Computed values

- wurtzite AlN with 8.33% Dy on the cation sublattice, stress-free, one quasi-random Al44Dy4N48 cell: r2SCAN meta-GGA vL along c at constant D 9.53 km/s